Calculated properties

formula; space group; system; method; result
NbO6Sr2Ti; I4/m; -; PBE; DOS near E_F (about ±0.4 eV) 0.210 states/eV per atom
tetragonal H2Ti(101) surface; -; 7.6 Å thick film; PBE; DOS near E_F (about ±0.2 eV) 0.514 states/eV per atom